DFT results

LaPSc in P4/nmm was studied in r²SCAN, where its formation energy equals -1.18 eV/atom. Within r²SCAN, CaH₄Ni in Cmcm is found to have a formation energy of -0.44 eV/atom. Within r²SCAN, La₃Pt₄Si₄ in Immm is found to have a formation energy of -1.20 eV/atom. CoGaTi in R3m was studied in r²SCAN, where its formation energy equals -0.42 eV/atom. Within r²SCAN, AgGa₂Mg₂ in P4/mbm is found to have a formation energy of -0.13 eV/atom. Tm₂Zn₁₇ in P6₃/mmc was studied in r²SCAN, where its formation energy equals -0.26 eV/atom. Within r2SCAN+rVV10, Na₂Se₆Sn₃Zr in C2/m is found to have a formation energy of -0.96 eV/atom. Within r²SCAN, calcium pyrotantalate (Ca₂Ta₂O₇) in P2₁ is found to have a formation energy of -3.33 eV/atom. PbTe₂Tl₂ in R3̄m was studied in r2SCAN+rVV10, where its formation energy equals -0.39 eV/atom. Within r²SCAN, Cs₃F₈Pa in I4/mmm is found to have a formation energy of -3.64 eV/atom. Within r²SCAN, Pd₃Pt₄ in Immm is found to have a formation energy of -0.02 eV/atom. Sc₇Y₃ in C2/m was studied in r²SCAN, where its formation energy equals 0.09 eV/atom. Cl₈CsH₂I in P1̄ was studied in r2SCAN+rVV10, where its formation energy equals -0.80 eV/atom. Within r²SCAN, O₉Pu₂Rb₃Y in P3m1 is found to have a formation energy of -2.71 eV/atom. InNi₂Sc in P6₃/mmc was studied in r²SCAN, where its formation energy equals -0.41 eV/atom. BCoMgO₄ in Pnma was studied in r2SCAN+U, where its formation energy equals -2.34 eV/atom.